Relaxed structures from a DFT study of a P vacancy near the interface of pseudomorphic In0.5Ga0.5P on GaAs(001)

They can include metastable forms and reference structures, such as a clean host or a free molecule. Learned potentials proposed many of the starting structures, and made any amorphous part.

A periodic cell (As96Ga152In40P95, charge -1), relaxed in HSE06:
383
Lattice="11.3359 11.3359 0 -11.3359 11.3359 0 0 0 33.8213" pbc="T T T"
Ga -2.824 2.824 0.594
Ga 0.003 5.657 0.625
Ga -2.832 8.49 0.59
Ga 2.831 8.49 0.591
Ga -5.675 11.328 0.626
Ga -0.012 11.321 0.614
Ga 5.676 11.328 0.625
Ga -8.503 14.16 0.595
Ga -2.844 14.159 0.592
Ga 2.848 14.154 0.594
Ga -5.676 16.993 0.624
Ga -0.001 16.997 0.628
Ga 5.677 16.991 0.622
Ga -2.833 19.833 0.593
Ga 2.834 19.828 0.596
Ga 0 22.664 0.628
As 1.405 1.431 2.038
As -1.403 4.223 2.037
As -4.259 7.096 2.034
As 1.405 7.098 2.036
As 7.07 7.099 2.029
As -7.077 9.89 2.038
As -1.409 9.888 2.034
As 4.262 9.89 2.028
As -4.268 12.765 2.036
As 1.405 12.759 2.022
As 7.078 12.768 2.035
As -7.078 15.558 2.038
As -1.412 15.557 2.03
As 4.267 15.559 2.034
As 1.406 18.434 2.037
As -1.407 21.228 2.037
Ga -2.831 5.662 3.434
Ga 2.833 5.663 3.435
Ga -8.502 11.331 3.435
Ga -2.835 11.33 3.431
Ga 2.832 11.326 3.427
Ga 8.503 11.331 3.434
Ga -2.837 16.998 3.429
Ga 2.837 16.997 3.431
Ga 0.001 2.829 3.477
Ga -5.666 8.495 3.472
Ga 0 8.496 3.474
Ga 5.667 8.496 3.47
Ga -5.67 14.165 3.475
Ga 0.002 14.162 3.463
Ga 5.671 14.164 3.474
Ga 0 19.833 3.474
As -4.246 4.255 4.878
As 1.421 4.257 4.88
As -1.422 7.074 4.879
As 4.245 7.075 4.877
As -9.915 9.923 4.878
As -4.246 9.922 4.877
As 1.421 9.922 4.877
As 7.087 9.923 4.876
As -7.091 12.742 4.88
As -1.421 12.741 4.872
As 4.243 12.74 4.872
As 9.913 12.743 4.88
As -4.247 15.592 4.876
As 1.421 15.589 4.872
As -1.424 18.408 4.875
As 4.247 18.409 4.876
Ga 0 -0.001 6.301
Ga -2.834 2.833 6.299
Ga 2.835 2.833 6.299
Ga -5.667 5.666 6.301
Ga 0 5.668 6.304
Ga 5.668 5.667 6.3
Ga -8.501 8.5 6.296
Ga -2.833 8.501 6.298
Ga 2.834 8.501 6.298
Ga 8.501 8.5 6.295
Ga -5.666 11.334 6.301
Ga 0 11.335 6.299
Ga 5.666 11.334 6.299
Ga -2.832 14.168 6.294
Ga 2.833 14.167 6.294
Ga 0 17 6.296
As 1.415 1.419 7.722
As -1.418 4.251 7.723
As 4.251 4.251 7.722
As -4.253 7.087 7.722
As 1.415 7.089 7.725
As 7.083 7.087 7.721
As -7.085 9.917 7.721
As -1.416 9.919 7.723
As 4.25 9.919 7.723
As 9.918 9.917 7.72
As -4.25 12.755 7.721
As 1.415 12.755 7.721
As 7.08 12.755 7.722
As -1.416 15.585 7.72
As 4.25 15.585 7.72
As 1.415 18.421 7.718
Ga 0 2.837 9.144
Ga -2.835 5.671 9.146
Ga 2.835 5.671 9.145
Ga -5.668 8.504 9.145
Ga 0 8.507 9.148
Ga 5.668 8.505 9.144
Ga -8.501 11.338 9.143
Ga -2.832 11.339 9.147
Ga 2.833 11.34 9.147
Ga 8.501 11.338 9.142
Ga -5.666 14.173 9.143
Ga 0 14.172 9.145
Ga 5.666 14.173 9.146
Ga -2.833 17.006 9.143
Ga 2.834 17.006 9.143
Ga 0 19.839 9.141
As -1.418 1.422 10.564
As -4.254 4.254 10.568
As 1.415 4.254 10.565
As -7.086 7.09 10.565
As -1.419 7.092 10.568
As 4.252 7.092 10.567
As -9.921 9.921 10.562
As -4.253 9.922 10.566
As 1.415 9.925 10.572
As 7.084 9.922 10.565
As -7.085 12.759 10.563
As -1.415 12.759 10.571
As 4.248 12.761 10.571
As -4.252 15.591 10.566
As 1.415 15.591 10.566
As -1.417 18.427 10.564
Ga 0.001 0.006 11.985
Ga -2.834 2.84 11.99
Ga 2.834 2.84 11.989
Ga -5.669 5.675 11.991
Ga 0 5.674 11.987
Ga 5.67 5.675 11.989
Ga -8.503 8.508 11.989
Ga -2.837 8.509 11.995
Ga 2.836 8.51 11.994
Ga 8.504 8.509 11.99
Ga -5.67 11.342 11.986
Ga 0.002 11.345 11.999
Ga 5.67 11.343 11.988
Ga -2.835 14.177 11.993
Ga 2.831 14.181 11.997
Ga 0 17.012 11.987
As -1.423 4.266 13.408
As 4.244 4.267 13.408
As -4.251 7.087 13.415
As 1.421 7.086 13.409
As -7.094 9.936 13.408
As -1.428 9.936 13.416
As 4.25 9.935 13.413
As 9.916 9.934 13.408
As -9.915 12.753 13.407
As -4.252 12.754 13.409
As 1.42 12.762 13.424
As 7.093 12.752 13.41
As -1.424 15.606 13.411
As 4.245 15.605 13.416
As -4.244 18.423 13.411
As 1.421 18.422 13.409
Ga 0 2.842 14.812
Ga -5.676 8.515 14.818
Ga -0.001 8.509 14.813
Ga 5.676 8.514 14.819
Ga -5.675 14.178 14.814
Ga -0.012 14.187 14.827
Ga 5.674 14.18 14.815
Ga 0.003 19.85 14.815
Ga -2.834 5.675 14.855
Ga 2.834 5.679 14.854
Ga -8.503 11.347 14.854
Ga -2.844 11.347 14.859
Ga 8.511 11.348 14.856
Ga 2.848 11.354 14.858
Ga -2.832 17.017 14.859
Ga 2.831 17.018 14.859
As 1.405 4.241 16.247
As 4.264 7.118 16.248
As 1.401 9.925 16.238
As -4.269 15.58 16.247
As -1.399 1.447 16.255
As -7.084 7.125 16.259
As -1.409 7.113 16.252
As -4.279 9.918 16.258
As 7.09 9.909 16.256
As -7.084 12.788 16.254
As -1.434 12.796 16.262
As 4.29 12.777 16.265
As 1.405 15.581 16.259
As 7.081 15.569 16.254
As -1.402 18.457 16.256
As 1.407 21.248 16.253
Ga -5.671 5.676 17.647
Ga -0.013 11.356 17.648
Ga 0.013 0.018 17.672
Ga -2.821 2.843 17.704
Ga 2.822 2.847 17.699
Ga 0 5.673 17.662
Ga 5.668 5.678 17.661
Ga -8.51 8.525 17.711
Ga -2.843 8.515 17.681
Ga 2.84 8.539 17.667
Ga 8.518 8.522 17.706
Ga -5.69 11.353 17.676
Ga 5.721 11.356 17.69
Ga -2.875 14.183 17.715
Ga 2.84 14.172 17.68
Ga 0.001 17.025 17.672
P 1.467 7.056 18.947
P -1.46 4.331 19
P 4.183 4.355 18.985
P -4.202 7.012 18.972
P -7.165 10.037 19.016
P -1.501 10.036 18.97
P 4.211 10.024 18.974
P 9.888 10.019 19.006
P -9.867 12.691 19.005
P -4.267 12.709 19.031
P 1.472 12.678 18.973
P 7.22 12.665 19.043
P -1.482 15.678 18.98
P 4.204 15.663 18.97
P -4.19 18.351 18.98
P 1.469 18.362 19.01
Ga -2.838 5.677 20.409
Ga 2.835 5.742 20.38
In -5.679 8.509 20.383
In -0.01 8.542 20.365
In 5.696 8.539 20.389
Ga -2.875 11.357 20.42
Ga 2.842 11.35 20.412
In -0.011 14.17 20.383
In 5.694 14.174 20.383
Ga -2.845 17.004 20.421
Ga 2.837 16.988 20.406
In 0.01 19.877 20.45
In -0.01 2.826 20.457
Ga -8.523 11.375 20.489
Ga 8.639 11.367 20.54
In -5.792 14.17 20.491
P -4.076 4.204 21.81
P 1.507 4.367 21.752
P 4.137 7.146 21.799
P -1.588 7.176 21.777
P -4.188 9.948 21.821
P 1.542 9.92 21.803
P 7.25 9.915 21.826
P -1.563 12.78 21.809
P 4.144 12.775 21.807
P -4.15 15.572 21.815
P 1.542 15.557 21.806
P -1.542 18.429 21.816
P 4.153 18.39 21.793
P -9.782 9.927 21.895
P -1.306 1.343 22.036
P -7.415 12.869 21.988
Ga -2.739 2.813 23.236
In -5.633 5.633 23.201
In 5.663 5.698 23.203
In -0.051 5.752 23.169
Ga -2.877 8.543 23.233
Ga 2.836 8.524 23.241
In -0.011 11.347 23.2
In -5.769 11.373 23.216
In 5.7 11.352 23.214
Ga -2.866 14.167 23.246
Ga 2.843 14.164 23.236
In -0.003 16.987 23.212
Ga 2.864 19.782 23.211
Ga -2.8 19.847 23.254
Ga 2.497 3.03 23.444
In -10.888 11.347 23.744
P -1.481 4.271 24.621
P 4.122 4.321 24.641
P -4.126 7.069 24.628
P 1.53 7.103 24.63
P -7.213 9.858 24.628
P -1.546 9.94 24.631
P 4.153 9.942 24.633
P -4.183 12.748 24.635
P 1.53 12.748 24.634
P 7.247 12.748 24.634
P -1.547 15.577 24.637
P 4.153 15.576 24.635
P -4.127 18.425 24.64
P 1.53 18.391 24.638
P 9.852 9.908 24.65
In 0.446 2.823 25.518
Ga -8.84 11.138 25.839
Ga -2.798 5.659 26.031
In -5.672 8.469 26.048
In -0.002 8.52 26.039
In 5.702 8.537 26.049
Ga -2.866 11.339 26.04
Ga 2.844 11.343 26.05
Ga 8.596 11.357 26.049
In -5.771 14.132 26.035
In 5.701 14.154 26.036
Ga 2.836 16.982 26.045
Ga 2.863 5.722 26.075
In -0.011 14.159 26.05
Ga -2.879 16.961 26.053
In -0.053 19.75 26.081
P -1.293 1.502 27.234
P -7.404 12.647 27.281
P -4.097 4.242 27.442
P 1.54 4.23 27.376
P -1.528 7.092 27.453
P 4.166 7.129 27.476
P -4.163 9.92 27.455
P 1.53 9.936 27.464
P 7.245 9.952 27.458
P -1.551 12.74 27.461
P 4.158 12.746 27.463
P -4.202 15.543 27.45
P 1.529 15.572 27.466
P -1.576 18.341 27.492
P 4.15 18.373 27.472
P 1.491 21.121 27.517
Ga -2.693 2.806 28.728
In -0.006 0.008 28.815
In 0.011 5.632 28.825
In -5.793 11.334 28.782
Ga -8.523 14.131 28.782
In 5.656 5.661 28.892
Ga -2.844 8.503 28.851
Ga 2.84 8.52 28.865
In -0.01 11.338 28.891
In 5.697 11.335 28.89
Ga -2.878 14.146 28.853
Ga 2.843 14.157 28.859
In -0.013 16.96 28.909
In 5.697 16.965 28.886
Ga -2.838 19.829 28.862
Ga 2.832 19.762 28.891
P -4.201 12.729 30.236
P 7.294 12.78 30.22
P -1.516 4.218 30.259
P 4.103 4.198 30.25
P -4.12 7.091 30.286
P 1.54 7.081 30.255
P -7.225 9.877 30.281
P -1.55 9.894 30.287
P 4.139 9.911 30.295
P 9.808 9.906 30.264
P -9.797 12.75 30.261
P 1.541 12.765 30.293
P -1.572 15.532 30.297
P 4.142 15.547 30.294
P -4.133 18.429 30.294
P 1.534 18.381 30.32
In 0.013 2.817 31.695
Ga -2.817 5.649 31.664
Ga 2.828 5.646 31.658
In -5.669 8.493 31.706
In 0.004 8.482 31.695
In 5.666 8.495 31.721
Ga -8.513 11.324 31.671
Ga -2.874 11.325 31.656
Ga 2.841 11.335 31.688
Ga 8.516 11.329 31.663
In 5.723 14.145 31.675
In -5.686 14.156 31.695
In -0.011 14.153 31.721
Ga -2.842 16.992 31.688
Ga 2.842 16.967 31.703
In 0 19.835 31.702
P -4.179 4.322 33.114
P 1.474 4.322 33.118
P -1.468 6.989 33.116
P 4.185 6.984 33.112
P -9.864 9.991 33.124
P -4.202 9.99 33.124
P 1.472 9.989 33.113
P 7.149 10.001 33.115
P -7.15 12.658 33.118
P -1.5 12.651 33.11
P 4.222 12.669 33.108
P 9.87 12.662 33.117
P 1.471 15.645 33.136
P -4.21 15.653 33.116
P -1.474 18.332 33.119
P 4.198 18.325 33.124

A periodic cell (As96Ga152In40P95, charge -2, net moment 1 μB), relaxed in HSE06:
383
Lattice="11.3359 11.3359 0 -11.3359 11.3359 0 0 0 33.8213" pbc="T T T"
Ga -2.817 2.816 0.591
Ga -5.644 5.642 0.624
Ga 0.012 5.648 0.624
Ga -2.814 8.476 0.59
Ga 2.839 8.486 0.595
Ga -5.657 11.319 0.626
Ga 0.016 11.304 0.623
Ga 5.676 11.323 0.63
Ga 2.856 14.141 0.6
Ga -8.493 14.155 0.592
Ga -2.825 14.153 0.599
Ga -5.666 16.991 0.627
Ga 0.01 16.989 0.632
Ga -2.828 19.827 0.598
Ga 2.847 19.821 0.595
Ga 0.009 22.659 0.625
As 1.413 1.427 2.037
As -1.398 4.217 2.038
As -4.247 7.088 2.036
As 1.411 7.092 2.038
As 7.076 7.096 2.038
As -7.065 9.885 2.038
As -1.396 9.879 2.038
As 4.265 9.887 2.038
As 1.42 12.747 2.035
As -4.255 12.76 2.039
As 7.083 12.764 2.037
As 4.277 15.55 2.037
As -7.07 15.555 2.039
As -1.399 15.553 2.04
As 1.416 18.43 2.039
As -1.4 21.225 2.039
Ga -2.823 5.655 3.435
Ga 2.839 5.659 3.434
Ga -8.495 11.327 3.43
Ga -2.825 11.322 3.43
Ga 2.842 11.321 3.439
Ga 8.508 11.328 3.433
Ga -2.83 16.995 3.431
Ga 2.845 16.991 3.429
Ga 0.008 2.824 3.475
Ga -5.657 8.489 3.47
Ga 0.009 8.489 3.477
Ga 5.672 8.493 3.474
Ga -5.662 14.161 3.473
Ga 0.011 14.153 3.467
Ga 5.679 14.158 3.477
Ga 0.007 19.829 3.472
As -4.241 4.252 4.88
As 1.425 4.254 4.88
As -1.417 7.07 4.881
As 4.248 7.072 4.88
As -9.911 9.922 4.876
As -4.241 9.919 4.876
As 1.425 9.918 4.883
As 7.092 9.922 4.878
As -7.087 12.74 4.877
As -1.416 12.737 4.875
As 4.251 12.738 4.88
As 9.917 12.74 4.879
As -4.244 15.589 4.877
As 1.427 15.586 4.872
As -1.42 18.408 4.875
As 4.252 18.406 4.875
Ga -2.83 2.83 6.299
Ga -5.664 5.664 6.299
Ga 0.004 5.664 6.303
Ga -8.498 8.498 6.291
Ga -2.83 8.498 6.296
Ga 2.837 8.497 6.301
Ga -11.333 11.333 6.299
Ga -5.664 11.332 6.296
Ga 0.003 11.332 6.3
Ga 5.671 11.332 6.302
Ga -8.499 14.167 6.296
Ga -2.83 14.166 6.292
Ga 2.838 14.166 6.295
Ga -5.665 17.001 6.299
Ga 0.004 16.999 6.293
Ga -2.832 19.835 6.295
As 1.415 1.42 7.72
As -1.417 4.25 7.723
As 4.251 4.251 7.721
As -4.252 7.087 7.72
As 1.415 7.087 7.725
As 7.083 7.088 7.72
As -7.085 9.918 7.717
As -1.417 9.918 7.721
As 4.251 9.919 7.724
As 9.918 9.918 7.719
As -4.252 12.755 7.717
As 1.416 12.756 7.72
As 7.083 12.756 7.723
As -1.417 15.586 7.716
As 4.251 15.586 7.719
As 1.415 18.423 7.714
Ga 0 2.837 9.143
Ga -2.836 5.672 9.144
Ga 2.834 5.671 9.145
Ga -5.67 8.506 9.139
Ga -0.002 8.507 9.145
Ga 5.668 8.505 9.144
Ga -8.502 11.339 9.14
Ga -2.836 11.34 9.14
Ga 2.832 11.341 9.144
Ga 8.501 11.339 9.143
Ga -5.668 14.172 9.14
Ga -0.002 14.174 9.139
Ga 5.666 14.174 9.144
Ga -2.834 17.006 9.14
Ga 2.832 17.009 9.138
Ga 0 19.84 9.139
As -1.421 1.426 10.563
As -4.258 4.258 10.564
As 1.411 4.257 10.564
As -7.091 7.095 10.559
As -1.423 7.095 10.565
As 4.247 7.094 10.565
As -9.924 9.924 10.56
As -4.258 9.926 10.56
As 1.41 9.928 10.566
As 7.08 9.925 10.564
As -7.089 12.762 10.561
As -1.423 12.764 10.56
As 4.245 12.764 10.565
As -4.255 15.593 10.561
As 1.41 15.596 10.558
As -1.42 18.429 10.56
Ga -0.004 0.009 11.984
Ga -2.84 2.844 11.988
Ga 2.83 2.843 11.988
Ga -5.676 5.681 11.984
Ga -0.006 5.678 11.985
Ga 5.665 5.677 11.985
Ga -8.507 8.512 11.987
Ga -2.843 8.514 11.988
Ga 2.829 8.514 11.99
Ga 8.499 8.511 11.987
Ga -5.674 11.345 11.984
Ga 5.663 11.347 11.985
Ga -0.009 11.351 11.986
Ga -2.839 14.179 11.988
Ga 2.825 14.186 11.987
Ga -0.004 17.014 11.983
As 1.414 1.423 13.404
As -1.433 4.274 13.405
As 4.238 4.272 13.404
As -4.261 7.096 13.405
As 1.413 7.093 13.405
As 7.085 7.09 13.404
As -7.1 9.941 13.404
As -1.436 9.945 13.404
As 4.238 9.943 13.406
As 9.908 9.94 13.404
As -4.255 12.759 13.404
As 1.405 12.771 13.405
As 7.081 12.76 13.405
As -1.429 15.608 13.404
As 4.233 15.614 13.405
As 1.414 18.427 13.404
Ga -0.009 2.85 14.808
Ga -2.848 5.688 14.847
Ga 2.826 5.684 14.85
Ga -5.682 8.521 14.816
Ga -0.013 8.522 14.805
Ga 5.663 8.517 14.808
Ga 2.82 11.364 14.841
Ga -5.678 14.183 14.81
Ga -0.015 14.192 14.824
Ga 5.657 14.19 14.805
Ga -0.005 19.855 14.81
Ga -8.51 11.352 14.851
Ga -2.849 11.352 14.856
Ga 8.496 11.352 14.85
Ga -2.838 17.018 14.851
Ga 2.824 17.025 14.856
As -1.418 1.459 16.243
As 1.393 4.251 16.241
As -1.427 7.133 16.237
As 4.254 7.125 16.24
As 1.387 9.934 16.23
As 7.068 9.915 16.244
As -7.089 12.794 16.246
As 4.246 12.799 16.239
As -4.27 15.582 16.241
As 7.056 15.591 16.24
As -1.413 18.46 16.244
As 1.395 21.256 16.246
As -7.095 7.134 16.255
As -4.285 9.925 16.254
As -1.43 12.795 16.256
As 1.394 15.595 16.257
Ga -0.019 5.696 17.642
Ga 5.658 11.363 17.644
Ga -0.007 0.028 17.658
Ga -2.849 2.862 17.679
Ga 2.818 2.856 17.689
Ga -5.685 5.693 17.657
Ga 5.661 5.682 17.651
Ga -8.519 8.536 17.706
Ga -2.854 8.526 17.689
Ga 2.822 8.543 17.66
Ga 8.5 8.521 17.688
Ga -5.694 11.361 17.674
Ga -0.022 11.355 17.66
Ga -2.866 14.186 17.705
Ga 2.825 14.194 17.692
Ga -0.007 17.041 17.673
P 1.454 7.061 18.934
P -1.497 4.368 18.963
P 4.183 4.359 18.97
P -4.219 7.032 18.98
P -7.175 10.043 19.006
P -1.502 10.026 18.988
P 4.19 10.023 18.964
P 9.857 10.025 18.977
P -9.879 12.699 18.981
P -4.245 12.705 19.01
P 1.464 12.685 18.977
P 7.125 12.695 18.964
P -1.482 15.686 18.976
P 4.181 15.697 18.987
P -4.199 18.354 18.971
P 1.451 18.39 19.011
In -0.015 2.88 20.388
Ga -2.855 5.695 20.422
Ga 2.815 5.734 20.367
In -5.693 8.532 20.401
In -0.022 8.515 20.393
In 5.669 8.528 20.384
Ga 2.83 11.348 20.416
Ga -2.877 11.356 20.434
Ga 8.498 11.369 20.411
In -0.011 14.184 20.392
In 5.669 14.197 20.396
Ga -2.842 17.017 20.417
Ga 2.821 17.041 20.434
Ga -8.528 11.392 20.471
In -5.756 14.179 20.456
In -0.002 19.918 20.452
P 1.515 4.35 21.731
P -4.13 4.256 21.822
P -1.57 7.129 21.818
P 4.129 7.123 21.793
P -4.185 9.947 21.844
P 1.54 9.907 21.807
P 7.22 9.916 21.804
P -1.554 12.781 21.813
P 4.128 12.778 21.808
P 9.771 12.808 21.789
P -4.134 15.577 21.805
P 1.536 15.581 21.814
P -1.545 18.451 21.811
P 4.095 18.486 21.837
P -9.838 10.014 21.911
P -7.349 12.858 21.918
In -0.067 5.635 23.231
In -5.675 5.699 23.208
In 5.668 5.683 23.208
Ga -2.875 8.517 23.244
Ga 2.826 8.492 23.244
In -0.009 11.336 23.207
In -5.776 11.374 23.245
In 5.685 11.351 23.217
Ga -2.854 14.173 23.248
Ga 2.837 14.177 23.242
In -0.004 17.019 23.219
Ga -2.781 2.893 23.273
Ga 8.515 8.519 23.252
Ga -8.52 8.571 23.289
In -0.002 0.202 23.358
Ga 2.543 2.939 23.359
P 4.149 4.271 24.61
P 1.534 7.051 24.623
P -1.532 9.919 24.636
P 4.144 9.923 24.628
P 9.819 9.929 24.64
P -4.157 12.746 24.64
P 1.531 12.746 24.635
P 7.233 12.745 24.629
P -1.535 15.592 24.639
P 4.147 15.591 24.637
P -4.128 18.424 24.636
P -1.352 4.081 24.723
P -4.135 7.075 24.656
P -7.311 10.019 24.729
P 1.527 18.422 24.652
In 0.838 2.177 25.466
Ga -2.747 5.572 25.97
In -5.711 8.534 26.03
In 0.011 8.474 26.031
Ga -2.844 11.329 26.045
Ga 2.842 11.328 26.048
In 5.697 14.156 26.035
Ga 2.852 5.626 26.052
In 5.679 8.506 26.053
Ga 8.571 11.363 26.08
In -5.707 14.161 26.052
In -0.002 14.167 26.051
Ga -2.842 17 26.06
Ga 2.84 17.002 26.053
In 0.004 19.853 26.076
Ga -8.757 11.454 26.17
P -1.318 1.473 27.268
P 1.546 4.055 27.277
P -4.087 4.225 27.438
P -1.505 7.024 27.431
P 4.146 7.071 27.458
P -4.123 9.893 27.462
P 1.534 9.909 27.456
P 7.219 9.926 27.46
P -7.158 12.706 27.506
P -1.53 12.738 27.465
P 4.153 12.74 27.459
P -4.146 15.575 27.464
P 1.534 15.582 27.469
P -1.531 18.404 27.473
P 4.161 18.39 27.474
P -9.802 9.827 27.578
Ga -2.709 2.762 28.734
In 0.048 5.51 28.739
Ga -2.804 8.451 28.829
In 11.305 11.34 28.85
Ga -8.47 14.161 28.826
In -5.622 5.627 28.864
Ga 2.837 8.475 28.852
In -5.635 11.306 28.909
In 0.005 11.319 28.886
In 5.685 11.321 28.889
Ga -2.836 14.158 28.863
Ga 2.848 14.157 28.857
In -5.667 16.996 28.894
In 0.003 16.994 28.899
Ga -2.832 19.834 28.866
Ga 2.847 19.764 28.912
P -1.509 4.188 30.246
P 1.533 7.015 30.216
P 7.272 12.759 30.238
P 4.135 4.218 30.295
P -4.102 7.074 30.284
P -7.188 9.867 30.308
P -1.53 9.868 30.281
P 4.129 9.883 30.287
P 9.802 9.891 30.298
P -9.774 12.746 30.268
P -4.098 12.748 30.314
P 1.551 12.755 30.291
P 4.154 15.548 30.287
P -1.538 15.553 30.3
P -4.12 18.426 30.299
P 1.554 18.379 30.341
Ga -2.796 5.627 31.649
In 0.026 2.805 31.689
Ga 2.838 5.65 31.67
In 0.023 8.439 31.666
In -5.642 8.471 31.717
In 5.672 8.491 31.718
Ga -8.495 11.32 31.67
Ga -2.808 11.308 31.691
Ga 2.844 11.317 31.683
Ga 8.509 11.321 31.676
In 5.717 14.137 31.678
In -5.659 14.151 31.712
In 0.009 14.152 31.718
Ga -2.828 16.992 31.692
Ga 2.856 16.956 31.708
In 0.01 19.827 31.714
P -4.17 4.311 33.111
P 1.482 4.314 33.121
P -1.456 6.973 33.112
P 4.194 6.987 33.123
P -9.849 9.987 33.129
P -4.176 9.979 33.132
P 1.476 9.964 33.103
P 7.147 9.992 33.129
P -1.457 12.648 33.136
P -7.133 12.651 33.126
P 4.22 12.656 33.111
P 9.876 12.656 33.12
P 1.486 15.637 33.145
P -4.188 15.654 33.132
P -1.464 18.326 33.133
P 4.214 18.312 33.135
